Simulation summary

PBEsol predicts that InHgO (space group #67) (at a pressure of 9 GPa) has an average volume per atom of 17.3 Å³ per atom.